Calculated properties

## C20H10Cl2N2O2 (space group P-1)
r²SCAN+rVV10 results
electron mass (at 2° from [1−10]): 2.2 m_e
electron mass (at 28° from [110]): 3.5 m_e
electron mass (at 3° from the normal to the ab plane): 24 m_e

## MnU2O2Se3 (space group I4/mmm)
r²SCAN results
site moments (Mn): 4.19 μB
site moments (U): 1.88 μB
site moments (O): -0.04 μB